First-principles data

According to r2SCAN+rVV10, a surface Ru atom (bonded to 6 Al and 4 Ru, and to F of the adsorbate; 0.1 Å above the adsorbate-free surface's top heavy atom) beside intact adsorbed CF3 on clean RuAl(110) (adsorbed at an areal density of 1.00/nm²) (remark: at best metastable, as a reacted form is lower) has a shortest Ru–Al bond of 2.57 Å, a largest bonded Ru–Al distance of 2.61 Å, a shortest Ru–Ru bond length of 2.91 Å, a longest Ru–Ru bond length of 3.03 Å and a surface–adsorbate Ru–F bond length of 2.37 Å.